[TASK] ilmenite NiO3Ti, P dopant on a Ti site, 1 in every 8 substituted (remark: not the ground state): net spin magnetic moment per cell = 15 μ_B, highest spin magnetic moment among all atomic sites = 1.654 μ_B
[r2SCAN meta-GGA] MoSi2-type AlAu2 (space group I4/mmm, #139), Mo dopant on an Al site, 1 in every 9 substituted (remark: doubtful): net spin magnetic moment per cell = 1.306 μ_B
[BEEF-vdW] FeSi-type RuSi, Mn dopant on a Si site, 1 in every 16 substituted: net spin magnetic moment per cell = 3 μ_B, highest spin magnetic moment among all atomic sites = 3.018 μ_B
[r2SCAN+D4] chalcopyrite AgAlSe2 (space group I-42d), Sb substituting for Se, 1 in 16: net spin magnetic moment per cell = 1 μ_B, highest spin magnetic moment among all atomic sites = 0.261 μ_B
[DFT (PBEsol)] AsI6MnTl (space group P312, #149), neutral interstitial I, 27-atom host supercell: net spin magnetic moment per cell = 14 μ_B, highest spin magnetic moment among all atomic sites = 4.398 μ_B
[r2SCAN+rVV10] wurtz-kesterite CoLi2S4Sn, Bi dopant on a Co site, 1 in every 4 substituted: net spin magnetic moment per cell = 8 μ_B, highest spin magnetic moment among all atomic sites = 2.433 μ_B
[DFT (PBEsol)] GaAl5N5P (space group Cm), neutral N vacancy (site 4 of 5), 36-atom cell: net spin magnetic moment per cell = 0.924 μ_B, highest spin magnetic moment among all atomic sites = 0.046 μ_B
[rVV10+U] OTeU (space group P4/nmm, #129), Cl dopant on an O site, 1 in every 8 substituted: net spin magnetic moment per cell = 17.25 μ_B, highest spin magnetic moment among all atomic sites = 1.885 μ_B
[r2SCAN meta-GGA] InAl4Sb5 (space group I-4m2), neutral Sb vacancy (site 3 of 3), 30-atom cell (remark: doubtful: the moment doesn't fit the electron count, so bands are partly filled on this k-mesh): net spin magnetic moment per cell = 0.718 μ_B, highest spin magnetic moment among all atomic sites = 0.107 μ_B
[DFT-LDA] Ba2BiO6Ta (space group R-3, #148), Ir dopant on a Ta site, 1 in every 4 substituted: net spin magnetic moment per cell = 2 μ_B, highest spin magnetic moment among all atomic sites = 1.063 μ_B
[AM05] O6PbSnSr2 (space group P21/c, #14), neutral Sn monovacancy, 40-atom host supercell (remark: doubtful: the moment doesn't fit the electron count, so bands are partly filled on this k-mesh): net spin magnetic moment per cell = 1.724 μ_B, highest spin magnetic moment among all atomic sites = 0.203 μ_B
[r2SCAN+D3(BJ)] Hg4S3Se (space group P3m1, #156), Sb dopant on a Se site (site 2 of 2), 1 in every 6 substituted (remark: doubtful: the moment doesn't fit the electron count, so bands are partly filled on this k-mesh): net spin magnetic moment per cell = 0.666 μ_B, highest spin magnetic moment among all atomic sites = 0.147 μ_B
[r2SCAN meta-GGA] Li2Mo2O10U (space group P-1, #2), F dopant on an O site (site 4 of 5), F doping level: 5%: net spin magnetic moment per cell = 1 μ_B, highest spin magnetic moment among all atomic sites = 0.385 μ_B
[DFT-LDA] Zn3SbI3 (space group Pm), neutral Zn-on-Sb antisite, 28-atom cell (remark: doubtful): net spin magnetic moment per cell = 0.000 μ_B, highest spin magnetic moment among all atomic sites = 0.000 μ_B
[r2SCAN meta-GGA] epsilon-GaSe, Ti dopant on a Ga site (site 1 of 2), 1 in every 16 substituted: net spin magnetic moment per cell = 1 μ_B, highest spin magnetic moment among all atomic sites = 0.788 μ_B
[PBEsol+D3(BJ)] Al7AsP6 (space group Imm2, #44), neutral P monovacancy (site 1 of 3), 28-atom host supercell (remark: doubtful): net spin magnetic moment per cell = 0.333 μ_B, highest spin magnetic moment among all atomic sites = 0.024 μ_B
[DFT (PBEsol)] monoclinic Ag2CO3, Mo dopant on an Ag site, 1 in every 12 substituted (remark: doubtful: the moment doesn't fit the electron count, so bands are partly filled on this k-mesh): net spin magnetic moment per cell = 4.167 μ_B, highest spin magnetic moment among all atomic sites = 2.016 μ_B
[DFT (PBEsol)] BaO4Sc2 (space group I41/amd, #141), Br dopant on an O site, 1 in every 16 substituted (remark: doubtful: the moment doesn't fit the electron count, so bands are partly filled on this k-mesh): net spin magnetic moment per cell = 0.501 μ_B, highest spin magnetic moment among all atomic sites = 0.092 μ_B
[PBEsol+SOC] GaIn2N3 (space group C2221, #20), neutral Ga monovacancy, 24-atom host supercell (remark: doubtful: the moment doesn't fit the electron count, so bands are partly filled on this k-mesh): net spin magnetic moment per cell = 2.894 μ_B, highest spin magnetic moment among all atomic sites = 0.496 μ_B, magnitude of the largest atomic orbital magnetic moment = 0.001 μ_B
[WC] Cr2NbSe6, neutral Se monovacancy (next to 2 Cr and 1 Nb) in a sheet, 27-atom host supercell (remark: doubtful): net spin magnetic moment per cell = 15.03 μ_B
[HSE06 hybrid DFT] Rb2K2HgP2 (space group R-3m), S substituting for P, 1 in 8 (remark: doubtful): net spin magnetic moment per cell = 1 μ_B
[r2SCAN meta-GGA] trirutile MgO6Ta2, Cu dopant on a Mg site, 1 in every 4 substituted: net spin magnetic moment per cell = 1 μ_B, highest spin magnetic moment among all atomic sites = 0.714 μ_B
[r2SCAN+D3(BJ)-ATM] cubic perovskite O3SiSr, Y dopant on a Sr site, 1 in every 8 substituted (remark: doubtful): net spin magnetic moment per cell = 0.407 μ_B, highest spin magnetic moment among all atomic sites = 0.025 μ_B
[HISS] AgF6Fr2Ga (space group Fm-3m, #225), Pb dopant on a Ga site, 1 in every 4 substituted (remark: doubtful): net spin magnetic moment per cell = 1 μ_B